Simulation summary

| formula | space group | system | theory | remark | result |
|---|---|---|---|---|---|
| RbCdIrCl$_{6}$ | P312 | (11$\bar{2}$0)-oriented surface, 9.8 Å slab | DFT-r2SCAN | - | ionization potential 6.5 eV |
| Sc$_{2}$AsSb | R$\bar{3}$m | (11$\bar{2}$0)-oriented surface, 5.9 Å slab | DFT-r2SCAN | - | density of states N(E) averaged over approximately E$_{F}$ ± 0.2 eV 0.444 states/eV per atom |
| LaPd$_{2}$Ga | R$\bar{3}$m | zinc atom occupying a gallium lattice site (Zn$_{\mathrm{Ga}}$), 1/8 substitution | DFT-r2SCAN | - | lattice parameter a 4.412 angstrom; lattice parameter c 14.73 angstrom; average distance from the dopant site to its 6 nearest neighbors 2.630 angstrom; relative change in volume per atom -0.164 % |
| TiCoSi | P21/m | (010) surface, 3.6 Å film | DFT-PBEsol | - | γ$_{surf}$ 2.6 J/m² |
| SrPtPoO$_{6}$ | P312 | - | optB86b-vdW | - | electron effective mass 0.94 mₑ |
| hexagonal magnesium diboride | - | (10$\bar{1}$1)-oriented surface, 12.7 Å slab | HSEsol | doubtful: it includes the strain energy of another functional's geometry | γ$_{surf}$ 2.0 J/m² |
| WRu$_{2}$Zn | Fm$\bar{3}$m | (110)-oriented surface, 6.4 Å slab | BLYP | - | theoretical band gap 0.0 eV |
| Zr$_{2}$Nb$_{2}$C$_{3}$ | R$\bar{3}$m | (11$\bar{2}$0)-oriented surface, 8.0 Å slab | DFT-HSE06 | - | theoretical band gap 0.0 eV |
| Hg3ZnTe4 | R3m | (11-20) surface, 6.8 Å film | N12 | - | E$_{vac}$ − E$_{CBM}$ 3.8 eV |
| BaPdAs | P$\bar{6}$m2 | - | DFT-HSE06 | - | theoretical band gap 0.0 eV |
| BaAu$_{6}$Ge | R$\bar{3}$m | - | r2SCAN+D3(BJ)-ATM | - | density of states N(E) averaged over approximately E$_{F}$ ± 0.2 eV 0.318 states/eV per atom |
| SnSi2N4 | Pm | Sb substituting for Si (site 3 of 4), 1 in 8 | MS2 | - | total spin moment per cell 1 μB; maximum atom-resolved spin moment 0.315 μB |
| CaMnReO$_{8}$ | Cm | - | r2SCAN+D3(BJ) | - | average volume per atom 15 Å³/atom |
| Ti2AgAl3 | R-3m | Si substituting for Al, 1 in 12 | DFT-HSE06 | doubtful | total spin moment per cell 6.475 μB |
| Ti$_{3}$Ru$_{2}$Fe | P4/mmm | manganese atom occupying a ruthenium lattice site (Mn$_{\mathrm{Ru}}$), 25% Mn doping | LDA (VWN) | doubtful: the average over energy may be far from the value at the Fermi level itself, and can even change the other way | density of states N(E) averaged over approximately E$_{F}$ ± 0.4 eV 0.511 states/eV per atom |
| CdZnSiO$_{4}$ | P2/m | - | DFT-PBEsol | - | average volume per atom 10 Å³/atom |
| MgPb$_{2}$Sn$_{2}$Se$_{5}$ | Imm2 | (010)-oriented surface, 12.0 Å slab | TASK | - | ionization potential 4.2 eV |
| Cs$_{2}$PtSSe | Imm2 | - | DFT-HSE06 | - | theoretical max. energy gap near E$_{F}$ 2.198 eV; theoretical occupied-unoccupied gap 2.198 eV |
| Sn4PtS9Se | Cm | sheet, 1 layer | r2SCAN+D3(BJ)+SOC | doubtful | ionization potential 6.8 eV |
| IrCo4Pt | P-3m1 | - | DFT-PBEsol | - | elastic tensor component C$_{13}$ 133.3 GPa; elastic tensor component C$_{33}$ 451.7 GPa; elastic tensor component C$_{44}$ 106.8 GPa; maximum atom-resolved spin moment 1.811 μB; Poisson's ratio (Voigt–Reuss–Hill average) 0.281; longitudinal wave speed c$_{L}$ in a polycrystal 5.536 km/s |
| La$_{2}$YLuO$_{6}$ | P2$_{1}$/c | strontium atom occupying a lanthanum lattice site (Sr$_{\mathrm{La}}$), 1/8 substitution | DFT-r2SCAN | - | energy of substitution 3.8 eV |
| VMnRuCo | F-43m | - | DFT-PBEsol | - | density of states N(E) averaged over approximately E$_{F}$ ± 0.4 eV 0.860 states/eV per atom; near-E$_{F}$ spin polarization 38.14 %; maximum atom-resolved spin moment 3.081 μB |
| LaBi3 | I4/mmm | (100) surface, 7.1 Å film | DFT-PBEsol | - | work function 3.9 eV |
| Cs$_{2}$MoOF$_{5}$ | I4mm | - | SevenNet-l3i5+D3(BJ) (machine-learned potential) | - | average volume per atom 22 Å³/atom |
| Ti$_{4}$MoRh$_{11}$ | Ama2 | widely separated impurity pair | DFT-r2SCAN | - | minimum Mo–Mo separation 4.723 angstrom |
| NiB (nickel monoboride) | I4$_{1}$/amd | (110)-oriented surface, 4.1 Å slab | DFT-PBEsol | - | γ$_{surf}$ 1.8 J/m² |
| Mg$_{2}$SeS | P$\bar{4}$m2 | - | DFT-HSE06 | - | Voigt–Reuss–Hill shear modulus 19.27 GPa; E$_{VRH}$ 51.46 GPa; E$_{mix}$ (ref. MgSe and MgS, both F$\bar{4}$3m) 7.747 meV/atom; Poisson's ratio (Voigt–Reuss–Hill average) 0.335; longitudinal wave speed c$_{L}$ in a polycrystal 5.342 km/s; transverse acoustic velocity v$_{T}$ in polycrystalline form 2.662 km/s |
| Zn$_{8}$S$_{3}$Se$_{3}$Te$_{2}$ | P3m1 | neutral selenium-on-tellurium antisite (Se$_{\mathrm{Te}}$) (site 1 of 2), periodic cell with 48 atoms | DFT-r2SCAN | - | average nearest-neighbor outward relaxation at the defect site -0.136 angstrom; displacement d$_{max}$ of the most displaced host atom 0.139 angstrom |
| Zr2Ti4VN7 | Imm2 | - | MACE-MPA-0 (machine-learned potential) | - | bulk modulus B 246 GPa |
| Ca$_{3}$Au$_{2}$Zn$_{9}$ | C2/m | neutral gold interstitial (Au$_{\mathrm{i}}$), periodic cell with 28 atoms | r2SCAN+SOC | - | density of states N(E) averaged over approximately E$_{F}$ ± 0.4 eV 0.330 states/eV per atom |
| BeHfSi | P6$_{3}$/mmc | (11$\bar{2}$0)-oriented surface, 9.2 Å slab | PET-MAD-S 1.6 (machine-learned potential) | - | γ$_{surf}$ 2.3 J/m² |
| CrTe$_{2}$I | C2/m | ultrathin sheet, 1-layer slab | HISS | - | net magnetic moment μ 0.8 μB/atom |